We ran DFT-r2SCAN on a (10-11)-oriented surface of ZrCo<sub>3</sub>B<sub>2</sub> [P6/mmm, #191] (outermost layer Co, subsurface B and, on the other side, outermost layer B, subsurface ZrCo<sub>2</sub>) and found that its average surface formation energy is 2.98 J m-2 and its average tensile surface stress (τ<sub>11</sub> + τ<sub>22</sub>)/2 is 1.6 N/m.
We ran DFT-r2SCAN on the (101) surface of Fe2MnAl [I4mm] (ending in half a plane of Fe over Al and, on the other side, ending in half a plane of Fe over Mn) and found that its average surface formation energy is 2.14 J m-2 and its average tensile surface stress (τ<sub>11</sub> + τ<sub>22</sub>)/2 is 2.1 N/m.
We ran DFT-r2SCAN on a (01-12)-oriented surface of Zr<sub>4</sub>O [R-3, #148] (outermost layer 2 Zr, subsurface 2 Zr and 2 O and, on the other side, outermost layer 2 Zr, subsurface O) and found that its average surface formation energy is 1.98 J m-2 and its average tensile surface stress (τ<sub>11</sub> + τ<sub>22</sub>)/2 is 1.7 N/m.
When the (110) surface of AgCd2GaTe4 [I-42m] (ending in Te over 2 Cd and, on the other side, ending in AgGaTe2 over Te) is calculated with r2SCAN+rVV10, the average surface formation energy is 0.39 J m-2 and the average tensile surface stress (τ<sub>11</sub> + τ<sub>22</sub>)/2 is 0.5 N/m.
When a (11-1)-oriented surface of Pr<sub>2</sub>AlGe<sub>6</sub> [C2/m, #12] (outermost layer a half layer of Ge, subsurface Al and, on the other side, outermost layer a half layer of Ge, subsurface 3 Ge) is calculated with DFT-r2SCAN, the average surface formation energy is 0.92 J m-2 and the average tensile surface stress (τ<sub>11</sub> + τ<sub>22</sub>)/2 is 1.2 N/m.
When the (211) surface of Y4Sb3 [I-43d] (ending in half a plane of Y over Y and Sb) is calculated with r2SCAN+rVV10, the average surface formation energy is 1.17 J m-2 and the average tensile surface stress (τ<sub>11</sub> + τ<sub>22</sub>)/2 is 0.5 N/m.
When the (01-1) surface of V9O17 [P-1] (ending in VO2 over O and V and, on the other side, ending in O over VO2) is calculated with DFT-r2SCAN, the average surface formation energy is 1.12 J m-2 and the average tensile surface stress (τ<sub>11</sub> + τ<sub>22</sub>)/2 is -1.1 N/m.
When a (0001)-oriented surface of Cr<sub>2</sub>SeS<sub>3</sub> [P3m1, #156] (outermost layer S, subsurface Cr, S and Se and, on the other side, outermost layer S, subsurface Cr and Se) is calculated with r2SCAN+rVV10, the average surface formation energy is 0.19 J m-2, the work of cleavage is 23.6 meV Å⁻² and the average tensile surface stress (τ<sub>11</sub> + τ<sub>22</sub>)/2 is 0.1 N/m.
We ran r2SCAN+rVV10 on the (20-21) surface of HgO [P3221] (ending in O over half a plane of Hg and Hg) and found that its average surface formation energy is 0.65 J m-2, its E<sub>SS</sub> − E<sub>V</sub> (filled surface states) is 0.11 eV and its average tensile surface stress (τ<sub>11</sub> + τ<sub>22</sub>)/2 is 0.0 N/m.
When a (10-10)-oriented surface of CaCdSn [P-62m, #189] (outermost layer a half layer of Cd, subsurface Sn and, on the other side, outermost layer a half layer of Cd, subsurface CaCdSn) is calculated with DFT-r2SCAN, the average surface formation energy is 0.89 J m-2 and the average tensile surface stress (τ<sub>11</sub> + τ<sub>22</sub>)/2 is 0.5 N/m.
When a (11-20)-oriented surface of Sr<sub>4</sub>Mn<sub>3</sub>Ge<sub>3</sub>O<sub>15</sub> [P6<sub>3</sub>/m, #176] (outermost layer 3 O, subsurface O and, on the other side, outermost layer 3 O, subsurface SrGeO) is calculated with DFT-r2SCAN, the average surface formation energy is 1.26 J m-2 and the average tensile surface stress (τ<sub>11</sub> + τ<sub>22</sub>)/2 is 0.5 N/m.
We ran DFT-r2SCAN on a (0001)-oriented surface of YCuIn [P-62m, #189] (outermost layer Cu<sub>2</sub>In<sub>3</sub>, subsurface Y<sub>3</sub>Cu and, on the other side, outermost layer Y<sub>3</sub>Cu, subsurface Cu<sub>2</sub>In<sub>3</sub>) and found that its average surface formation energy is 1.34 J m-2 and its average tensile surface stress (τ<sub>11</sub> + τ<sub>22</sub>)/2 is 1.2 N/m.
When a (001)-oriented surface of La<sub>2</sub>Co<sub>3</sub>NiP<sub>4</sub> [P-4m2, #115] (outermost layer a half layer of P, subsurface CoNi and, on the other side, outermost layer a half layer of P, subsurface La) is calculated with DFT-r2SCAN, the average surface formation energy is 1.65 J m-2 and the average tensile surface stress (τ<sub>11</sub> + τ<sub>22</sub>)/2 is 0.2 N/m.
When a (111)-oriented surface of Sc<sub>6</sub>In<sub>2</sub>O [Fm-3m, #225] (outermost layer O, subsurface Sc<sub>3</sub>In and, on the other side, outermost layer Sc<sub>3</sub>In, subsurface Sc<sub>3</sub>In) is calculated with DFT-r2SCAN, the average surface formation energy is 1.12 J m-2 and the average tensile surface stress (τ<sub>11</sub> + τ<sub>22</sub>)/2 is 0.2 N/m.
When a (01-12)-oriented surface of La<sub>8</sub>Ge<sub>3</sub>Se<sub>5</sub> [R-3m, #166] (outermost layer La<sub>4</sub>GeSe<sub>3</sub>, subsurface La<sub>4</sub>Ge<sub>2</sub>Se<sub>2</sub> and, on the other side, outermost layer La<sub>4</sub>Ge<sub>2</sub>Se<sub>2</sub>, subsurface La<sub>4</sub>GeSe<sub>3</sub>) is calculated with r2SCAN+rVV10, the average surface formation energy is 0.77 J m-2 and the average tensile surface stress (τ<sub>11</sub> + τ<sub>22</sub>)/2 is 0.9 N/m.
We ran DFT-r2SCAN on a (0001)-oriented surface of Au<sub>2</sub>NbVS<sub>4</sub> [P-6m2, #187] (outermost layer S, subsurface V and, on the other side, outermost layer Au, subsurface S and Nb) and found that its average surface formation energy is 0.86 J m-2 and its average tensile surface stress (τ<sub>11</sub> + τ<sub>22</sub>)/2 is 0.9 N/m.